## 4H-SiC (P6_3mc), Co in an interstitial position, 4H polytype, charge +1, spin 1, about C3v symmetry, nucleus: Si with 4 C at 1.87 to 1.88 Å, 3.96 Å from the atom with the most spin, mean of 3 alike
DD-PBE0 on HSE06 geometries results
remark: the isotropic part lacks core polarization
²⁹Si a_iso: -17.1 MHz
²⁹Si anisotropic hyperfine parameter b (with A∥ = a + 2b): -2.02 MHz

## reaction TiCpCl3* → TiCl3* + (Cp)* on Si-terminated C54-TiSi2(111) precovered with 8.8 Cl per nm², surface cell area 1.36 nm²
optB88-vdW//rev-vdW-DF2 results
remark: the same calculation in rev-vdW-DF2 missed its lab check on clean surfaces' barriers; the surface itself rearranges; the layer rearranges into a lower form than its reference; counts from the reactant's rearranged layer; the top may be too high, as its layer is in a higher form than the reactant's; the search may have missed a lower arrangement of the layer; may include a further rebuilding of the surface; a lower path may have been missed; only an estimate, as no saddle converged
activation energy (Ea) relative to the adsorbed reactant state: 3.92 eV

## an isolated pair of neutral Li and W atoms, lowest electronic state found, relative to the separate atoms
scalar-relativistic r2SCAN results
remark: not checked against measurements
interaction energy at a separation of 0.125 Å: 9301.0 eV
interaction energy at a separation of 0.15 Å: 6633.3 eV
interaction energy at a separation of 0.2 Å: 3664.8 eV
interaction energy at a separation of 0.25 Å: 2220.7 eV
interaction energy at a separation of 0.3 Å: 1448.0 eV
interaction energy at a separation of 0.35 Å: 990.5 eV

## SiOCN glass (H atomic fraction 11%, model stoichiometry Si40O40N18C10H14), reaction Si-N + H2 → Si-H + H-N of one molecule with one Si-N bond, at one 1.74 Å bond picked for a low transition state, with the attacked Si bonded to 1 O, 1 N and 2 C, and the leaving N to 1 H and 2 Si at angles of 113° and 121° to the bond
r2SCAN on r2SCAN+rVV10 geometries results
remark: barely checked against measurements; the glass is a bond-switching model; probably about 0.2 eV too low, to judge by coupled cluster on molecules; the highest of 2 saddles
saddle-point energy (isolated molecule + pristine glass taken as zero): 1.86 eV
energy barrier relative to the most stable pre-reaction complex at the bond: 1.90 eV

## amorphous In-Ga-Zn oxide (In:Ga:Zn = 5:1:3), H atom (neighbours Zn at 1.79 Å (which has 4 O), In at 1.96 Å (5 O); nearest O at 2.33 and 2.41 Å) with the most spin in its sphere at interstitial H (charge 0; as H on metal; nearest metals Zn at 1.8 Å, In at 2.0 Å, In at 2.7 Å, Zn at 2.9 Å and Zn at 3.6 Å)
HSE06 on r2SCAN geometries results
remark: a learned potential made the glass; the structure isn't a minimum in HSE06; this form is never the stable one in HSE06
Fermi contact term of the ¹H hyperfine interaction: 820 MHz
smallest-magnitude principal value of the ¹H hyperfine tensor: 816 MHz
¹H A-tensor principal value (middle by absolute value): 818 MHz
A_max(¹H) (hyperfine principal value of largest magnitude): 825 MHz

## gaseous AlPhCl⁺, cation of: chloro(phenyl)aluminium
ωB97M-V//ωB97X-D3(BJ) results
ground-state multiplicity: 1

## Li adatom on a free-standing 1T-HfS2 monolayer containing a single top-layer S vacancy
r2SCAN+rVV10 results
remark: this method missed its lab check
energy of the transition state for crossing the sheet, with the free atom as zero: -0.33 eV
ΔETS for passing through the sheet (ref. bulk Li): 1.29 eV
energy difference between the penetration transition state and an adatom on the pristine sheet, positive if the transition state is higher: 2.50 eV

## alpha-Al2O3 (R-3c), Hf atom occupying an Al lattice site, energetically preferred configuration in each charge state
DD-r2SCAN results
remark: the supercell may bias an open shell's anisotropy; not checked against measurements
algebraically smallest eigenvalue of Pij, the elastic dipole tensor, in the 0 charge state (positive if the crystal expands): 12.9 eV
second-largest principal component of the elastic dipole tensor for charge state 0 (positive if the defect expands the lattice): 23.0 eV
largest principal value of the elastic dipole tensor in charge state 0 (positive for lattice expansion): 23.0 eV

## low-density non-crystalline InGaZnO4 (mass density 4.75 g/cm³), O atom (bonded to 3 In at 2.07 to 2.11 Å), melt-quench model no. 2, without defects
HSE06 on r2SCAN geometries results
remark: such values missed their lab check; a learned potential made the glass
¹⁷O quadrupole coupling constant (C_Q): 5.13 MHz

## second transition state in the aqueous cleavage of the Si-O bond of Si(NH2)3-OSiH3 (a cluster model of silicon oxynitride) by HF with H3O⁺, 3 further explicit waters, etchant at 1 mol/L, its parts already together, associative path; at this point: 2 H transfers
B3LYP-D4/C-PCM results
Si–O distance to the leaving group: 1.668 Å
imaginary-mode frequency νi (magnitude): 576 1/cm

## methyl-terminated amorphous SiO2 with residual OH (2.8 Si-CH3 and 1.4 OH per nm²), a model of SiOCH, reaction O-H* + HfCp(OMe)3 → O-Hf(OMe)3* + CpH (HfCp(OMe)3 = (cyclopentadienyl)trimethoxohafnium), 1.45 nm² supercell
rev-vdW-DF2//r2SCAN+rVV10 results
remark: r2SCAN+rVV10 missed its lab check on barriers; one patch of a glass that a learned potential made; the slab may have a lower form
ETS − EIS, with the adsorbed state as initial state (IS): 0.89 eV
transition-state energy relative to the separated reactants: -0.03 eV

## thermal ALD of Ir on Ir(211) from Ir(CH2CHCH2)3, then O2, doses: 10 Pa for 2 s then 100 Pa for 10 s, with 5 s purges
a mean-field microkinetic model on rev-vdW-DF2 (worse than guessing on published processes) results
remark: this model missed its lab check; every site acts as a step edge in the model; the precursor already loosens a ligand as it lands; the model has no sink for the precursor's carbon, so any that stays limits growth; unlimited, CVD-like growth from an endless supply of gas, with solid C favoured; the outcome rests on a by-product's vapour pressure, which is very unsure
net growth per cycle (GPC) of Ir at 400 °C: 60 atoms/nm²

## HfO2 in the tetragonal P42/nmc structure with Yb replacing 18.8% of the cations, charge-balanced by vacancies on 4.69% of the O sites, zero stress, one Hf26Yb6O61 special quasirandom structure (SQS)
LDA results
remark: not checked against measurements; the tetragonal cell is distorted, and is tetragonal only on average; nearer to cubic than to tetragonal
average high-frequency dielectric constant ε∞: 5.01

## polar Pca2₁ HfO2 containing Ba on 3.12% of cation sites together with compensating O-site vacancies on 1.56% of O sites, polar-phase (001) in-plane lattice, ε∥ = +2%, this phase in its lowest-energy epitaxial orientation, single quasirandom Hf31BaO63 supercell
LDA results
remark: not checked against measurements
relative energy (polar Pca2_1 film = 0): -15.8 meV per formula unit

## Nb (Im-3m), H in an interstitial position, lowest-energy site, H coordinated by 4 Nb, relative to gas-phase H2
r2SCAN results
heat of solution without zero-point correction: -0.49 eV
zero-point-corrected energy of solution ΔE_sol: -0.39 eV

## Er-substituted wurtzite AlN (8.33% cation-site substitution), zero stress, one Al44Er4N48 special quasirandom structure (SQS)
HSE06 results
open-circuit longitudinal sound velocity along the c axis: 9.45 km/s

## ionizing collision of an electron with a free VO(NH2) molecule producing V(NH2) + O⁺ + 2e
CCSD(T)//ωB97X-D3(BJ) results
remark: not checked against measurements; a large triples correction
thermodynamic threshold (T = 0 K): 20.04 eV

## amorphous In-Ga-Zn oxide (In:Ga:Zn = 3:1:1), In atom (with a share of the trapped electrons; neighbours O at 2.15, 2.16, 2.20, 2.22 and 2.35 Å; nearest metal Ga at 2.96 Å; 1.93 Å from the defect) at an O vacancy (charge 0; the missing O was bonded to 2 In and 1 Ga; nearest metals Ga at 1.6 Å, In at 1.9 Å, In at 2.6 Å, In at 3.5 Å and In at 3.7 Å)
LAK on r2SCAN geometries results
remark: such values missed their lab check, which had only other elements; a learned potential made the glass; it may ionize in a larger cell
¹¹⁵In nuclear quadrupole coupling constant (C_Q): -142 MHz
quadrupole asymmetry parameter η: 0.69

## Si(OEt)4 adsorbed on β-Si3N4(0001) with 6.0 F and 6.0 NH per nm², molecularly adsorbed at 0.67 per nm²
r2SCAN+rVV10 results
shortest H···O hydrogen-bond distance (surface N-H donor): 2.14 Å

## diamond-cubic Ge (Fd-3m), Pb on Ge's site, neutral, 1e20 defects/cm³
HSE06 (partly with r2SCAN force constants) + T-matrix and Boltzmann transport results
remark: the same calculation in r2SCAN missed its lab check
lattice thermal conductivity (T = 300 K, boundary mean free path Λb = 20 nm): 7.00 W m-1 K-1
lattice thermal conductivity (T = 300 K, boundary mean free path Λb = 100 nm): 13.4 W m-1 K-1
lattice thermal conductivity (T = 300 K, boundary mean free path Λb = 1000 nm): 21.6 W m-1 K-1

## hafnium substituted on the zirconium site at the 180° domain wall on (100) in ferroelectric Pca2_1 Hf0.5Zr0.5O2, defect in charge state 0 at (0.5, 0, 0.5) of the nonpolar parent phase's cell, one per 51 Å² of wall, cations ordered in alternate (001) layers, tetragonal pattern conserved, polar layers in registry
HSE06 on r2SCAN+rVV10 geometries results
remark: not checked against measurements
abs(ΔE) between the two domains: 0.002 eV

## isolated neutral Be–P diatomic system, for the lowest state found, signed by the polarity of the phosphorus end
scalar-relativistic r2SCAN results
electric dipole moment at an internuclear distance of 1.3 Å: -2.51 D
electric dipole moment at an internuclear distance of 1.4 Å: -3.43 D
electric dipole moment at an internuclear distance of 1.5 Å: -3.65 D
electric dipole moment at an internuclear distance of 1.6 Å: -3.79 D
electric dipole moment at an internuclear distance of 1.8 Å: -3.94 D

## amorphous Al2SiO5, reaction Si-O + NH3 → Si-NH2 + H-O of one molecule with one Si-O bond, lowest found in a search over such bonds
PBE0-D3(BJ) on r2SCAN+rVV10 geometries results
remark: barely checked against measurements; a learned potential made the glass; probably about 0.2 eV too low, to judge by coupled cluster on molecules; the search is unsure in glasses with a metal; the attacked bond doesn't fully break
saddle-point energy (isolated molecule + pristine glass taken as zero): 0.50 eV

## gas-phase reaction AlMe3(NCMe) → AlMe3 + MeCN, NCMe: acetonitrile
a collision-limit estimate on CCSD(T)//PBE0-D3(BJ) results
remark: not checked against measurements
maximum possible log10 k∞ at 200 °C, k∞ in s⁻¹: 9.9
maximum possible log10 k∞ at 300 °C, k∞ in s⁻¹: 11.2
maximum possible log10 k∞ at 400 °C, k∞ in s⁻¹: 12.1

## gas-phase reaction GeMe3I → GeMe2I + Me
r2SCAN-D4//PBE0-D3(BJ) results
BDE_298: 300.0 kJ/mol

## aqueous cleavage of the Si-B bond of Si(OH)3-BH3⁻ (a cluster model of boron-doped silicon) by water, 3 additional explicit water molecules, pure water, direct pathway without an adduct
LC-ωPBE-D3(BJ)/SMD//B3LYP-D4 results
remark: this method missed its lab check
ΔG of the product complex vs. separated reactants (25 °C): -81.2 kJ/mol

## missing O atom with F added, near the boundary of amorphous HfO2 on amorphous In3GaZn2O8, 6.4 Å into the a-In3GaZn2O8 from interface 1
r2SCAN results
remark: one site in one model; shallow levels aren't counted
charge state stable throughout the band gap of amorphous In3GaZn2O8: 1 e

## GaAs(110) with full OH coverage of the surface Ga sites and full H coverage of the surface As sites (one per site), reaction O-H* + HfCl4 → O-HfCl3* + HCl (first ligand exchange), 1.35 nm² surface cell
RPBE//r2SCAN+rVV10 results
remark: r2SCAN+rVV10 missed its lab check on barriers
surface reaction barrier from the adsorbed reactant, E_act: 0.57 eV
transition-state energy relative to the separated reactants: 0.36 eV
reverse barrier from the adsorbed products: 0.09 eV
overall energy barrier including desorption (largest rise from any state to a later one): 0.57 eV

## Rh(C2H5)F3* fragmentation step giving RhF3* + C2H5* on a RhAl(110) slab with an Al/Rh mixed termination
rev-vdW-DF2 results
remark: this method missed its lab check
activation energy (Ea) relative to the adsorbed reactant state: 1.24 eV

## Cu (Fm-3m), Cl substituting for Cu at the (111) coherent twin boundary
r2SCAN results
chlorine Bader net charge at the nearest site to the fault plane: -0.60 e
nearest-neighbor distance of Cl on the site nearest the fault plane: 2.601 Å
Bader charge on Cl in the bulk-like region far from the fault: -0.60 e
dNN(Cl) far from the fault: 2.599 Å
relaxation volume at a bulk-like site far from the fault plane: 8.6 Å³

## isolated neutral O–W diatomic system, lowest-energy electronic solution found, head-on encounter, energy as ECM
scalar-relativistic PBE0 results
remark: not checked against measurements; lacks spin-orbit coupling, which matters here
distance of closest approach at 1 eV: 1.300 Å
distance of closest approach at 3 eV: 1.268 Å
distance of closest approach at 10 eV: 1.189 Å
distance of closest approach at 30 eV: 1.058 Å
distance of closest approach at 100 eV: 0.863 Å

## MgCp2 adsorbed on bare TiN(100), molecularly adsorbed at 0.86 per nm²
vdW-DF2 results
remark: the same calculation in r2SCAN+rVV10 missed its lab check
adsorption energy E_ads (negative = exothermic): -0.56 eV